α-cristobalite SiO2(101) with 4.9 single silanols per nm², band of the O-H stretch of hydrogen-bonded OH bonded to Si (the higher in wavenumber of 2 such; one mode per cell) at the reacting site after the step O-SiMe3* + SiH2(NEt2)2 → O-SiH2(NEt2)* + SiMe3(NEt2) (earlier: SiMe3(NMe2) binds at O-H and loses NMe2 as HNMe2), 1.6 nm² cell by r2SCAN+rVV10 (remark: the product may have lower forms) -> mean length of the bonds involved in the stretch 0.975 Å, bond-projected interatomic force constant in Cartesian coordinates 44.0 eV/Å², HB length (H...O) 2.06 Å